First-principles data

The band of the bend of OH bonded to Si (mixed with the Si-O stretch of OH bonded to Si; motion of the slab's own bonds; the lower in wavenumber of 2 such; 3 modes per cell) at the reacting site after the step B-O-H* + HfCl4 → B-O-HfCl3* + HCl (earlier: BCl3 binds at O-H and loses Cl as HCl, then H2O replaces the grafted group's Cl with OH, releasing HCl (twice)) on low-cristobalite SiO2(101) (single-silanol coverage: 4.9 nm⁻²) (1.6 nm² cell) was studied in DFT-PBEsol (remark: such values missed their lab check in r2SCAN+rVV10; the product may have lower forms), where its harmonic vibrational frequency (intensity-weighted average) equals 873 cm-1.